DFT results

formula & space group & case & method & remark & result & expt. \\
\hline
ordered Hf$_{0.5}$Ti$_{0.5}$NbO$_4$ & Pm & selenium substituting for oxygen (site 4 of 8), 1 out of 16 & DFT-LDA & doubtful: it includes the strain energy of another functional's geometry & substitution energy 3.96 eV & - \\
ordered HfS$_{0.25}$Se$_{1.5}$Te$_{0.25}$ & P3m1 & neutral selenium vacancy defect (site 1 of 6), supercell size: 36 atoms, reference: pure elements & r2SCAN+D3(BJ) & - & formation energy 4.01 eV & - \\
La$_2$Co$_5$IrRh$_4$ & C2/m & - & MACE-MPA-0 (machine-learned potential) & - & formation energy -0.17 eV/atom & - \\
CoSbTe & P21/c & - & MACE-MPA-0 (machine-learned potential) & - & elastic Debye temperature 321.1 K & - \\
CdSe & P4$_2$/mnm & - & DFT (PBEsol) & - & median energy of the optical transitions 4.301 eV & - \\
Sc$_8$As$_3$Se$_4$ & C2/m & sulfur substituting for selenium (site 1 of 3), dopant: S, 12.5% & HSE12s & - & density of states within about 0.4 eV of the Fermi level 0.367 states/eV per atom & - \\
CaNbIr$_2$Al & I-4m2 & (100) facet, thickness t = 8.3 Å & DFT (PBEsol) & - & surface energy 1.74 J/m2 & - \\
ordered Sc$_{0.5}$Ga$_{0.25}$Al$_{0.25}$N & Pm & neutral aluminum-on-scandium antisite (site 1 of 2), supercell size: 32 atoms, reference: pure elements & SevenNet-0+D3(BJ) (machine-learned potential) & - & formation energy 0.64 eV & - \\
Mn$_2$CoAl & P4mm & (110) facet, thickness t = 4.0 Å & hybrid DFT (HSE06) & - & calculated band gap 0.00 eV & - \\
Mg$_4$Pd$_5$Cu & P4/mmm & (101) facet, thickness t = 12.3 Å & optB88-vdW & - & work function 3.76 eV & - \\
Cs$_2$KInCl$_6$ & Fm-3m & - & hybrid DFT (HSE06) & - & formation energy -1.83 eV/atom & - \\
GdVO$_4$ & - & thin film exposing the (100) face, ~7 Å thick & HISS & - & electron affinity 3.68 eV & - \\
Ba3Au2Zn2P4 & P-3m1 & Ag substituting for Zn, 1 in 8 & hybrid DFT (HSE06) & - & substitution energy 0.49 eV & - \\
Sc$_2$Se & - & thin film exposing the (100) face, about 7 Å thick, with silver in place of the outermost scandium & DFT (PBEsol) & - & calculated band gap 0.00 eV & - \\
Ta3W2Fe & P4/mmm & Os substituting for Fe, 1 in 4 & r2SCAN+rVV10 & doubtful: it includes the strain energy of another functional's geometry & substitution energy -1.20 eV & - \\
pyrochlore Ca$_2$Ru$_2$O$_7$ & - & lutetium substituting for calcium, 1 out of 8 & DFT (r2SCAN) & - & density of states within about 0.4 eV of the Fermi level 0.584 states/eV per atom & - \\
AgIrAu$_{10}$ & P-1 & - & SevenNet-0 (machine-learned potential) & - & transverse speed of sound in a polycrystal 0.888 km/s; elastic Debye temperature 115.5 K & - \\
MnNi$_3$ & I4/mmm & - & GAM & - & calculated band gap 0.00 eV & MnNi3 (ordered fcc, Pm-3m): band gap 0 eV (metallic, no gap) \\
ordered YSc$_{1.5}$Ga$_{0.5}$N$_3$ & C2/m & (100) facet, thickness t = 20.6 Å & hybrid DFT (HSE06) & - & calculated band gap 1.35 eV & - \\
Ni2Se3 & R-3c & - & PBEsol+DMFT & - & largest lasting moment of a d shell in the paramagnet 0.116 μB; largest instantaneous moment of a d shell 1.076 μB; mass enhancement of the quasiparticles 1.246 & - \\
Mo$_4$Co$_3$ & P6/mmm & vanadium substituting for molybdenum (14-fold site), dopant: V, 6.25% & HSE03 & - & density of states within about 0.4 eV of the Fermi level 0.712 states/eV per atom & - \\
ZnVO$_3$ & Pnma & - & DFT (PBEsol) & - & net magnetic moment 0.20 μB/atom & - \\
MnHgSe$_2$ & P6$_3$/mmc & neutral mercury vacancy defect, supercell of 32 atoms & DFT (r2SCAN) & - & density of states within about 0.4 eV of the Fermi level 0.217 states/eV per atom; spin polarisation near the Fermi level 68.75 %; net spin moment of the cell 24 μB; largest spin moment on one atom 3.381 μB & - \\
InGa$_4$BAs$_6$ & P-4m2 & neutral arsenic vacancy defect (next to 2 B and 2 Ga), supercell size: 24 atoms, reference: pure elements & DFT (r2SCAN) & - & formation energy 3.33 eV & - \\
orthorhombic GeSe & - & tin substituting for selenium, 1 out of 16 & rVV10 & - & substitution energy 1.86 eV & - \\
Ba2ZrTiN4 & P4mm & neutral Zr-on-Ba antisite (14-fold site), 32-atom cell & optPBE-vdW & doubtful: the moment doesn't fit the electron count, so bands are partly filled on this k-mesh & net spin moment of the cell 0.530 μB; largest spin moment on one atom 0.066 μB & - \\
Ti$_2$Al$_5$ & C2/m & (100) facet, thickness t = 5.7 Å & PBEsol+DMFT & - & calculated band gap 0.00 eV & - \\
Bi2Ti4O11 & C2/m & V substituting for Ti (site 2 of 2), 1 in 8 & MS-PBEl & - & net spin moment of the cell 0.999 μB; largest spin moment on one atom 0.911 μB & - \\
ScHfTi$_2$Sb$_2$ & I4mm & (100) facet, thickness t = 7.9 Å & DFT (r2SCAN) & - & mean distance to the nearest neighbour 2.837 Å; distance between the film's outermost nuclei 6.633 Å; shortest distance between two atoms 2.738 Å & - \\
Sn$_6$CGe$_5$ & P1 & indium substituting for tin (site 6 of 6), 1 out of 12 & hybrid DFT (HSE06) & - & density of states within about 0.4 eV of the Fermi level 0.127 states/eV per atom & - \\
ordered K$_{0.5}$Na$_{0.5}$Sr$_{0.5}$Ca$_{0.5}$Br$_3$ & R3 & - & DFT (PBEsol) & - & transverse speed of sound in a polycrystal 1.459 km/s; elastic Debye temperature 150.7 K & - \\
Cu$_2$CdI$_4$ & Fmm2 & - & DFT (PBEsol) & - & mean electron effective mass 0.20 m_e & - \\